First-principles data

zirconium [P6₃/mmc, #194], diffusion of interstitial C, highest saddle point along the three-dimensional migration path, C with 5 Zr in its first coordination shell by r2SCAN meta-GGA -> lower local-mode energy ħω_⊥ of carbon transverse to the path (frozen host) 50 meV, vibrational quantum of C for the higher of two modes orthogonal to the reaction coordinate (rigid host) 80 meV